With DFT (r2SCAN), we obtain for Ga2 Rb2 Se1 Te3 (C2, #5) a Rb-site bond length averaged over the 4 nearest neighbours of 3.589 Å.